At the r2SCAN level, H_i in amorphous InGaZnO₄ (-1 charge state, OH with O bonded to Ga×2 (1.88/2.06 Å) and In (2.57 Å), d(H···O) = 1.55 Å to the next O) (remark: a learned potential made the glass; this method's wavenumbers just missed their lab check) shows a harmonic O-H stretch wavenumber of 2739 cm-1, a O-H bond length of 1.015 Å and a Bader charge of H of 0.63 e.